Calculated properties

anatase TiO₂, substitutional H impurity at the O site by hybrid DFT (HSE06) -> d_NN(H–Ti) at q = +1 2.04 Å, H off-site displacement, q = +1 0.03 Å